Computed values

| crystal | symmetry | method | result |
|---|---|---|---|
| orthorhombic C$_{4}$H$_{4}$BaO$_{6}$ | P2$_{1}$2$_{1}$2$_{1}$, No. 19 | r2SCAN+rVV10 | E_above_hull 127 meV atom⁻¹; cohesive energy per atom 5.24 eV/atom; theoretical density 3.12 g/cm³ |
| tetragonal Rb$_{5}$Nb$_{3}$OF$_{18}$ | I4cm, No. 108 | r2SCAN | Nb–O nearest-neighbor distance 1.79 Å; Nb–F nearest-neighbor distance 1.93 Å; Rb–F nearest-neighbor distance 2.75 Å |
| orthorhombic Y$_{7}$Au$_{2}$Te$_{2}$ | Imm2, No. 44 | r2SCAN | net μ$_{spin}$ (SOC) 1.99 μB per formula unit |
| Pd5As | C2/m | r2SCAN | Pd–As nearest-neighbor distance 2.46 Å |
| tetragonal YRuAsO | P4/nmm, No. 129 | r2SCAN | formation energy from the elements -2.06 eV/atom |
| hexagonal GaVO$_{3}$ | P6$_{3}$/mmc, No. 194 | r2SCAN+U shifted to the HSE06 gap | refractive index at 589 nm (E ⊥ c) 2.08; refractive index n in the crystallographic c direction at λ = 589 nm 1.99 |
| tetragonal Y$_{2}$Au$_{4}$ZnIn | P4/mmm, No. 123 | r2SCAN | reflectivity for light of wavelength 450 nm 50 %; reflectivity for light of wavelength 550 nm 74 %; reflectivity for light of wavelength 633 nm 78 %; reflectivity for light of wavelength 650 nm 78 % |
| ZrAl3-type Pd$_{3}$Tl | I4/mmm, No. 139 | r2SCAN | n(Pd 4d) per atom summed over filled states 9.4; centroid of the occupied Pd 4d PDOS (E$_{F}$ = 0) -2.33 eV; n(Tl 6s) per atom summed over filled states 1.3; centroid of the occupied Tl 6s PDOS (E$_{F}$ = 0) -7.01 eV; n(Tl 6p) per atom summed over filled states 1.8; centroid of the occupied Tl 6p PDOS (E$_{F}$ = 0) -3.45 eV |